DFT (PBE) gives BiSbS₃ (C2) an average distance from the S site to its first coordination shell of 2.656 angstrom.